{"formula": "Sn₄S₇Te", "sg": "Pm, monoclinic", "case": "neutral tin-on-sulfur antisite defect (SnS) (site 4 of 7), calculated in a cell of 24 atoms", "xc": "rev-vdW-DF2", "mean density of states in a window of roughly ±0.4 eV centred on E_F [states/eV per atom]": 0.227}
{"formula": "YAsTe", "sg": "P4/nmm, tetragonal", "case": "neutral tellurium vacancy defect (VTe), calculated in a cell of 48 atoms", "xc": "DFT (LDA)", "mean density of states in a window of roughly ±0.4 eV centred on E_F [states/eV per atom]": 0.247}